Simulation summary

compound  system  method  remark  isotropic component of the ⁹¹Zr hyperfine tensor [MHz]
m-zirconium dioxide  Pd atom occupying a Zr lattice site, charge +2, spin 1, about C1 symmetry, nucleus: Zr with 7 O at 2.03 to 2.33 Å, 2.33 Å from the atom with the most spin  PBEsol on HSE06 geometries  hardly checked against measurements for such a metal; a lower, rearranged state exists; the isotropic part is numerically unsure by about 3 MHz; the isotropic part lacks core polarization  7.04